First-principles data

Crystal  Symmetry  Functional  Volume [Å³/atom]
LaRuPtSi2  P4/nmm  SevenNet-l3i5 (machine-learned potential)  18.1